Simulation summary

formula & space group & system & functional & remark & result & experiment \\
\hline
L10 NiFe & P4/mmm & (110) surface, 3.6 Å film & DFT (PBEsol) & doubtful: it includes the strain energy of another functional's geometry & surface energy 2.69 J m-2 & - \\
zinc tin oxide (Zn$_{2}$SnO$_{4}$) & #55 & (010) surface, 4.9 Å thin film & DFT (PBE) & - & ionization potential 6.13 eV & Zn2SnO4 (Fd-3m): ionisation energy = 7.94 eV \\